Computed values

According to transition-state theory on optB88-vdW//r2SCAN+rVV10, the reaction O-H* + Ti(NMe2)4 → O-Ti(NMe2)3* + HNMe2 (Ti(NMe2)4 = tetrakis(dimethylamido)titanium) on amorphous RuO2 film on Ru(0001) bearing 3.8 OH/nm² (model of the native oxide on Ru) (1.57 nm² periodic slab, gas held at 10 Pa) (remark: r2SCAN+rVV10 missed its lab check on sticking probabilities; a structure isn't fully relaxed; includes a change of the surface's moments; includes a rearrangement of the surface; its electronic state is in doubt; one patch of a glass that a learned potential made) has an Arrhenius activation energy at 250 °C, relative to the adsorbed state of 0.39 eV and a log10 of the forward rate constant from the adsorbed state (s⁻¹) at 250 °C of 8.6.
According to transition-state theory on ωB97M-V//r2SCAN+rVV10, HfCl4 adsorbed on a full inhibitor layer of trimethoxy(propyl)silane (bound by Si(nPr)(OMe)3 + H* → SiC5H13O2* + CH4O; 2.0 per nm²), less one molecule per cell, on amorphous WO3 with 4.1 OH per nm² (a model of tungsten's native oxide) (1.46 nm² cell, gas at 10 Pa) (remark: not checked against measurements; one patch of a glass that a learned potential made; with estimated vibrations) has a log10(θ) at adsorption-desorption equilibrium for the intact molecule, 250 °C, reactions ignored of 0.0.
According to transition-state theory on HSE06-D3(BJ)//r2SCAN+rVV10, the reaction O-[C3H9Si]* + Ir(MeCp)(chd) → O-Ir(chd)* + [C3H9Si]MeCp (Ir(MeCp)(chd) = (1,3-cyclohexadiene)(methylcyclopentadienyl)iridium) at a full inhibitor layer of (dimethylamino)trimethylsilane (bound by SiMe3(NMe2) + H* → SiC3H9* + C2H7N; 2.8 per nm²) on amorphous SiO2 with 4.1×10¹⁴ OH/cm² (1.45 nm² periodic slab, gas held at 10 Pa) (remark: not checked against measurements; from a constrained structure, not a true saddle; one patch of a glass that a learned potential made; the final products' energy is unknown; the slab has a lower form; with estimated vibrations) has a common logarithm of the net per-site reaction rate in s⁻¹ at 150 °C, competition from other reactions ignored of -49.8, a common logarithm of the net per-site reaction rate in s⁻¹ at 250 °C, competition from other reactions ignored of -40.6 and a common logarithm of the net per-site reaction rate in s⁻¹ at 350 °C, competition from other reactions ignored of -34.3.
According to transition-state theory on rev-vdW-DF2//r2SCAN+rVV10, MoO2Cl2 adsorbed on a full inhibitor layer of CF3C2H4SH (bound by CF3C2H4SH → C3H4SF3* + ½ H2; 5.9 per nm²) on bare Mo(110) (1.54 nm² cell, gas at 10 Pa) (remark: not checked against measurements; it binds more strongly between the inhibitors; its electronic state is in doubt; with estimated vibrations) has a log10(θ) at adsorption-desorption equilibrium for the intact molecule, 400 °C, reactions ignored of -11.6.